## CsNp3O9 (P6/mmm, hexagonal)
r2SCAN results
ΔH_f: -3.00 eV/atom

## Cs2RbMn3Cl9 (R-3m, rhombohedral)
r2SCAN+U+rVV10 results
ΔH_f: -1.96 eV/atom

## IO2 (P21/c, monoclinic)
r2SCAN+rVV10 results
ΔH_f: -0.26 eV/atom

## La3NiRh2In2Sn (Amm2)
r2SCAN results
ΔH_f: -0.77 eV/atom

## MnCu6Au12 (R-3, rhombohedral)
r2SCAN results
ΔH_f: -0.06 eV/atom

## MgMn2Pd9 (P4/mmm, tetragonal)
r2SCAN results
ΔH_f: -0.40 eV/atom

## Ti4AuAlC2 (P-6m2, hexagonal)
r2SCAN results
ΔH_f: -0.76 eV/atom

## Cs2PbSn2S4 (C2/m, monoclinic)
r2SCAN+rVV10 results
ΔH_f: -0.89 eV/atom

## Ba2SrIn2 (C2/m)
r2SCAN results
ΔH_f: -0.47 eV/atom

## Ag5IF4 (C2/m, monoclinic)
r2SCAN results
ΔH_f: -0.99 eV/atom

## Y2CuS (Cmcm, orthorhombic)
r2SCAN results
ΔH_f: -1.28 eV/atom

## C14H12N2O (P-1, triclinic)
r2SCAN+rVV10 results
ΔH_f: -0.05 eV/atom